Calculated properties

Pt3Sc4Sn in R-3m by DFT (r2SCAN) → Drude plasma frequency 3.97 eV, Fermi velocity v_F (rms) 4.43 ×10⁵ m/s, figure of merit ρ_0λ 14.6 ×10⁻¹⁶ Ω m², smallest principal plasma frequency 3.37 eV, Drude plasma energy (maximum over directions) 4.24 eV, ρλ product along the best axis 13.0 ×10⁻¹⁶ Ω m²
C10H18BrNO4S in P21 by hybrid DFT (HSE06) → theoretical lowest direct bandgap 5.05 eV, theoretical E_gap with SO coupling 4.96 eV
AuMnNi4 in F-43m by DFT (r2SCAN) → Mn local moment 4.01 μ_B, Ni local moment 0.63 μ_B
AgBaGe in Pmma by DFT (r2SCAN) → position of the reflectivity dip 690 nm, reflectance at the local minimum of the reflection spectrum 34 %
B2Co2Dy in I4/mmm by DFT (r2SCAN) → absorption cross section per unit volume of a small sphere in water from 400 to 700 nm 20 μm²/μm³, absorption cross section per unit volume of a small sphere in water from 700 to 1350 nm 6.1 μm²/μm³
Sc5GeS5 in C2/m by DFT (r2SCAN) → elastic tensor component C11 158 GPa, elastic tensor component C12 30.8 GPa, elastic tensor component C13 46.4 GPa, elastic tensor component C22 205 GPa, elastic tensor component C23 32.2 GPa, elastic tensor component C33 171 GPa
CsYSe4 in P4/nbm by r2SCAN+rVV10 → electron DOS mass m_de 2.0 m₀, effective density of states at the conduction band edge at room temperature 7e+19 per cm³, energy of the next conduction band above the lowest one 0.31 eV, effective mass (holes) 0.46 m₀, valence-band density-of-states effective mass 1.1 m₀, N_V (300 K) 3e+19 per cm³
Bi15O48SrTi12 in P1 by r2SCAN shifted to the HSE06 gap → theoretical absorption edge offset above E_g 0.12 eV, photon energy hν at the 10 per micron onset of direct absorption 4.12 eV, optical absorption coefficient for vertical transitions at a wavelength of 589 nm 4.8 per μm, ideal solar cell efficiency η (thickness L = 0.5 μm, direct absorption) 18.8 %
K2ScTe3O12 in R-3m by DFT (r2SCAN) → 3p-projected electron count per K site in the occupied bands 6.0, potassium 3p band centre (filled states only, Fermi level at zero) -11.61 eV, 3d-projected electron count per Sc site in the occupied bands 1.2, scandium 3d band centre (filled states only, Fermi level at zero) -2.59 eV, 5s-projected electron count per Te site in the occupied bands 0.6, tellurium 5s band centre (filled states only, Fermi level at zero) -9.59 eV
ClCuF10 in P21/c by r2SCAN with spin–orbit coupling → spin splitting of the valence band 0.00 meV, valence-band spin-splitting constant 0.00 eV Å, CB spin splitting 0.00 meV, SOC-induced spin-splitting parameter α (conduction band) 0.00 eV Å
Ag6Al4Ba in P-6m2 by DFT (r2SCAN) → interband part of Im ε(ω) at a photon energy of 3 eV 7.3, interband part of Im ε(ω) at a photon energy of 5 eV 4.8
Ge3Hf3Zr2 in P63/mcm by DFT (r2SCAN) → average volume of hafnium atoms by Bader partitioning 17.8 Å3, average volume of zirconium atoms by Bader partitioning 14.8 Å3, average volume of germanium atoms by Bader partitioning 23.8 Å3